Calculated properties

amorphous InGaZnO₄, In atom (with a share of the trapped electrons; neighbours O at 2.11, 2.15 and 2.18 Å; nearest metal In at 2.84 Å; 1.31 Å from the defect) at an O vacancy (charge 0; the missing O was bonded to 3 In and 1 Zn; nearest metals In at 1.3 Å, In at 2.1 Å, Zn at 2.2 Å, In at 2.9 Å and Ga at 3.0 Å) by r2SCAN ΔSCF (remark: not checked against measurements; a learned potential made the glass) → core-level In 3d binding-energy shift (relative to its element's mean in the defect-free film) 0.02 eV
a-InGaZnO (In:Ga:Zn = 4:2:3), In atom (with a share of the trapped electrons; neighbours O at 2.18, 2.23, 2.23, 2.24 and 2.41 Å; nearest metal Zn at 2.85 Å; 4.45 Å from the defect) at interstitial H (charge -1; as a hydroxyl; nearest metals Zn at 2.6 Å, In at 2.6 Å, In at 2.7 Å, Ga at 2.8 Å and Ga at 3.1 Å) by HSE06 ΔSCF on r2SCAN geometries (remark: not checked against measurements; a learned potential made the glass; it may ionize in a larger cell; metals trap two of the electrons, and in HSE06 such forms are almost never as stable as charge +1; without the cell's charged background, about 0.2 eV higher per unit of positive charge) → core-level In 3d binding-energy shift (relative to its element's mean in the defect-free film) -0.88 eV
a-InGaZnO (In:Ga:Zn = 2:1:2), In atom (with a share of the trapped electrons; neighbours O at 2.16, 2.17, 2.21 and 2.25 Å; nearest metal Zn at 2.62 Å; 2.85 Å from the defect) at interstitial H (charge -1; as a hydroxyl; nearest metals Zn at 2.4 Å, Zn at 2.4 Å, Zn at 2.6 Å, In at 2.9 Å and In at 3.0 Å) by HSE06 ΔSCF on r2SCAN geometries (remark: not checked against measurements; a learned potential made the glass; it may ionize in a larger cell; metals trap two of the electrons, and in HSE06 such forms are almost never as stable as charge +1; includes a lasting rearrangement of the glass; without the cell's charged background, about 0.2 eV higher per unit of positive charge) → core-level In 3d binding-energy shift (relative to its element's mean in the defect-free film) -0.94 eV
overlayer of Al₂O₃ on (001)-oriented In₀.₅Ga₀.₅As terminated by cations, In atom (bonded to 3 O at 2.09 to 2.35 Å and 2 As at 2.66 to 2.84 Å; 0.2 Å into the In0.5Ga0.5As from the interface) in a stack by r2SCAN ΔSCF on HSE06 geometries (remark: atoms' shifts narrowly missed their lab check; one small model of the interface; the alloy is an ordered stand-in) → core-level In 3d binding-energy shift (relative to the mean line inside the In0.5Ga0.5As) 0.37 eV
amorphous In-Ga-Zn oxide (In:Ga:Zn = 10:1:1), In atom (with a share of the trapped electrons; neighbours O at 2.08, 2.16, 2.30 and 2.34 Å; nearest metal Ga at 3.25 Å; 1.74 Å from the defect) at an O vacancy (charge 0; the missing O was bonded to 4 In; nearest metals In at 1.7 Å, In at 2.3 Å, In at 2.6 Å, In at 2.7 Å and Ga at 3.4 Å) by LAK ΔSCF on r2SCAN geometries (remark: not checked against measurements; a learned potential made the glass; it may ionize in a larger cell) → core-level In 3d binding-energy shift (relative to its element's mean in the defect-free film) -0.82 eV
a-InGaZnO (In:Ga:Zn = 4:1:1), In atom (neighbours O at 2.13, 2.17, 2.18, 2.23, 2.24 and 2.30 Å; nearest metal In at 3.17 Å), defect-free quenched configuration #2 by HSE06 ΔSCF on r2SCAN geometries (remark: not checked against measurements; a learned potential made the glass) → core-level In 3d binding-energy shift (relative to its element's mean in the defect-free film) 0.02 eV
amorphous In-Ga-Zn oxide (In:Ga:Zn = 3:2:1), In atom (with a share of the trapped electrons; neighbours O at 2.13, 2.23, 2.26 and 2.34 Å; nearest metal In at 2.85 Å; 2.78 Å from the defect) at interstitial H (charge -1; as a hydroxyl; nearest metals Zn at 2.6 Å, Ga at 2.6 Å, In at 2.8 Å, Ga at 2.9 Å and Zn at 3.3 Å) by LAK ΔSCF on r2SCAN geometries (remark: not checked against measurements; a learned potential made the glass; metals trap two of the electrons, and in HSE06 such forms are almost never as stable as charge +1; includes a lasting rearrangement of the glass; without the cell's charged background, about 0.2 eV higher per unit of positive charge) → core-level In 3d binding-energy shift (relative to its element's mean in the defect-free film) -0.40 eV
amorphous InGaO_x (In/Ga = 2/1), In atom (neighbours O at 2.15, 2.21, 2.24, 2.34, 2.35 and 2.57 Å; H at 1.81 Å; nearest metal In at 2.89 Å; 1.81 Å from the defect) at interstitial H (charge -1; as H on metal; nearest metals In at 1.8 Å, In at 2.2 Å, In at 2.5 Å, In at 3.0 Å and In at 3.2 Å) by LAK ΔSCF on r2SCAN geometries (remark: not checked against measurements; a learned potential made the glass; usually not the lowest form at this charge; includes a lasting rearrangement of the glass; without the cell's charged background, about 0.2 eV higher per unit of positive charge) → core-level In 3d binding-energy shift (relative to its element's mean in the defect-free film) 0.20 eV
a-InGaZnO (In:Ga:Zn = 2:3:1), In atom (with a share of the trapped electrons; neighbours O at 2.08, 2.15 and 2.20 Å; nearest metal Ga at 2.75 Å; 1.77 Å from the defect) at an O vacancy (charge 0; the missing O was bonded to 1 In and 3 Ga; nearest metals In at 1.8 Å, Ga at 2.0 Å, Ga at 2.3 Å, Ga at 2.3 Å and Zn at 3.5 Å) by LAK ΔSCF on r2SCAN geometries (remark: not checked against measurements; a learned potential made the glass) → core-level In 3d binding-energy shift (relative to its element's mean in the defect-free film) -0.94 eV
a-InGaZnO (In:Ga:Zn = 5:1:3), In atom (with a share of the trapped electrons; neighbours O at 2.12, 2.14, 2.25 and 2.32 Å; nearest metal Zn at 2.62 Å; 3.66 Å from the defect) at interstitial H (charge -1; as a hydroxyl; nearest metals Zn at 2.4 Å, In at 2.6 Å, Zn at 2.6 Å, In at 2.7 Å and Zn at 2.9 Å) by LAK ΔSCF on r2SCAN geometries (remark: not checked against measurements; a learned potential made the glass; it may ionize in a larger cell; metals trap two of the electrons, and in HSE06 such forms are almost never as stable as charge +1; includes a lasting rearrangement of the glass; without the cell's charged background, about 0.2 eV higher per unit of positive charge) → core-level In 3d binding-energy shift (relative to its element's mean in the defect-free film) -0.90 eV
a-InGaZnO (In:Ga:Zn = 2:1:1), In atom (with a share of the trapped electrons; neighbours O at 2.15, 2.19, 2.41, 2.41 and 2.47 Å; nearest metal In at 2.86 Å; 1.87 Å from the defect) at an O vacancy (charge 0; the missing O was bonded to 3 In and 1 Ga; nearest metals In at 1.5 Å, In at 1.9 Å, Ga at 2.4 Å, In at 2.8 Å and Zn at 3.2 Å) by r2SCAN ΔSCF (remark: not checked against measurements; a learned potential made the glass; includes a lasting rearrangement of the glass) → core-level In 3d binding-energy shift (relative to its element's mean in the defect-free film) 0.08 eV
a-InGaZnO (In:Ga:Zn = 1:3:6), In atom (with a share of the trapped electrons; neighbours O at 2.09, 2.13, 2.31 and 2.32 Å; nearest metal Zn at 2.60 Å; 4.65 Å from the defect) at interstitial H (charge -1; as a hydroxyl; nearest metals Zn at 2.4 Å, Zn at 2.5 Å, Zn at 2.6 Å, Ga at 2.6 Å and Zn at 3.0 Å) by LAK ΔSCF on r2SCAN geometries (remark: not checked against measurements; a learned potential made the glass; metals trap two of the electrons, and in HSE06 such forms are almost never as stable as charge +1; includes a lasting rearrangement of the glass; without the cell's charged background, about 0.2 eV higher per unit of positive charge) → core-level In 3d binding-energy shift (relative to its element's mean in the defect-free film) -0.71 eV